Relaxed structures from a DFT study of the reaction O2* → 2 O* on Rh(211) precovered with 1.7 hfac per nm²

They can include metastable forms and reference structures, such as a clean host or a free molecule. Learned potentials proposed many of the starting structures, and made any amorphous part.

A slab (C15F18H3O6Rh120), relaxed in rev-vdW-DF2 with the first 60 atoms held:
162
Lattice="13.4753 0 0 -2.6951 13.2031 0 0 0 27.5" pbc="T T F"
Rh 6.738 0 6
Rh -0.27 1.32 6
Rh 6.199 2.641 6
Rh -0.808 3.961 6
Rh 5.66 5.281 6
Rh -1.347 6.601 6
Rh 5.121 7.922 6
Rh -1.887 9.242 6
Rh 4.582 10.562 6
Rh -2.426 11.883 6
Rh 2.156 0.44 6.778
Rh 8.624 1.76 6.778
Rh 1.617 3.081 6.778
Rh 8.085 4.401 6.778
Rh 1.078 5.721 6.778
Rh 7.546 7.042 6.778
Rh 0.539 8.362 6.778
Rh 7.007 9.682 6.778
Rh 0 11.002 6.778
Rh 6.468 12.323 6.778
Rh 11.05 0.88 7.556
Rh 4.043 2.2 7.556
Rh 10.511 3.521 7.556
Rh 3.504 4.841 7.556
Rh 9.972 6.161 7.556
Rh 2.965 7.482 7.556
Rh 9.433 8.802 7.556
Rh 2.426 10.122 7.556
Rh 8.894 11.443 7.556
Rh 1.887 12.763 7.556
Rh 0 0 8.334
Rh 6.468 1.32 8.334
Rh -0.539 2.641 8.334
Rh 5.929 3.961 8.334
Rh -1.078 5.281 8.334
Rh 5.39 6.601 8.334
Rh -1.617 7.922 8.334
Rh 4.851 9.242 8.334
Rh -2.156 10.562 8.334
Rh 4.312 11.883 8.334
Rh 8.894 0.44 9.112
Rh 1.887 1.76 9.112
Rh 8.355 3.081 9.112
Rh 1.347 4.401 9.112
Rh 7.816 5.721 9.112
Rh 0.808 7.042 9.112
Rh 7.277 8.362 9.112
Rh 0.27 9.682 9.112
Rh 6.738 11.002 9.112
Rh -0.269 12.323 9.112
Rh 4.312 0.88 9.89
Rh 10.78 2.2 9.89
Rh 3.773 3.521 9.89
Rh 10.241 4.841 9.89
Rh 3.234 6.161 9.89
Rh 9.702 7.482 9.89
Rh 2.695 8.802 9.89
Rh 9.163 10.122 9.89
Rh 2.156 11.443 9.89
Rh 8.624 12.763 9.89
Rh 5.643 5.276 10.647
Rh 12.102 6.596 10.645
Rh 11.571 9.241 10.648
Rh 4.561 10.556 10.647
Rh 13.176 1.314 10.662
Rh 6.185 2.637 10.65
Rh 12.646 3.952 10.652
Rh 5.096 7.919 10.651
Rh 11.029 11.88 10.654
Rh 4.021 13.197 10.652
Rh 2.126 0.439 11.4
Rh 8.596 1.757 11.426
Rh 1.593 3.074 11.397
Rh 8.069 4.387 11.418
Rh 1.047 5.708 11.4
Rh 7.525 7.031 11.394
Rh 0.511 8.354 11.399
Rh 6.984 9.678 11.394
Rh -0.017 11.005 11.392
Rh 6.442 12.317 11.401
Rh 4.038 2.213 12.182
Rh 10.511 3.505 12.195
Rh 3.502 4.836 12.191
Rh 9.988 6.164 12.221
Rh 2.967 7.452 12.211
Rh 9.438 8.801 12.176
Rh 2.423 10.122 12.182
Rh 8.9 11.446 12.217
Rh 1.885 12.792 12.211
Rh 11.05 0.863 12.251
Rh 6.46 1.318 13.014
Rh -0.519 2.643 13.03
Rh 5.939 3.973 12.995
Rh -1.073 5.283 13.01
Rh 5.4 6.599 13.014
Rh -1.606 7.925 13.013
Rh 4.855 9.236 13.032
Rh -2.135 10.571 13.01
Rh 4.295 11.873 13.022
Rh -2.691 13.195 13.03
Rh 8.859 0.398 13.687
Rh 1.86 1.75 13.698
Rh 1.335 4.398 13.694
Rh 7.834 5.742 13.689
Rh 0.798 7.039 13.695
Rh 7.244 8.345 13.68
Rh 0.258 9.685 13.689
Rh 6.687 10.994 13.687
Rh -0.259 12.34 13.7
Rh 8.33 3.08 13.764
Rh 10.243 4.838 14.443
Rh 2.637 8.807 14.412
Rh 2.112 11.414 14.42
Rh 4.279 0.884 14.494
Rh 10.727 2.177 14.51
Rh 3.783 3.536 14.484
Rh 3.192 6.157 14.459
Rh 9.664 7.49 14.464
Rh 9.123 10.091 14.455
Rh 8.57 12.725 14.479
O 7.861 2.865 15.842
H 5.993 3.589 16.126
C 4.952 3.917 16.209
O 10.177 8.169 16.28
C 9.954 9.476 16.309
O 4.547 1.544 16.366
C 10.915 3.205 16.419
O 10.511 4.461 16.384
O 3.931 6.11 16.399
C 10.015 2.053 16.534
C 4.058 2.778 16.462
F -0.277 3.858 16.487
F -1.159 9.767 16.493
C 8.563 9.937 16.498
C 8.594 2.253 16.648
F 11.099 11.579 16.615
O 8.388 12.347 16.553
C 4.821 5.28 16.694
H 7.902 9.109 16.786
F 12.747 1.759 16.944
C 11.132 10.26 16.911
C 8.165 11.212 17.039
H 10.416 1.214 17.11
C 12.299 3.03 17.057
F 7.165 5.53 17.093
F 1.97 1.941 17.215
C 2.915 2.866 17.473
F 2.331 4.084 17.491
F 7.546 0.357 17.594
C 5.944 5.801 17.625
F 5.859 7.126 17.814
C 7.878 1.64 17.877
F 6.028 10.815 17.972
F 6.761 2.315 18.184
F 11.099 10.15 18.263
C 7.296 11.162 18.314
F 12.245 3.329 18.376
F 3.395 2.627 18.718
F 5.871 5.187 18.826
F 7.263 12.346 18.939
F 8.683 1.645 18.957
F 7.758 10.233 19.177
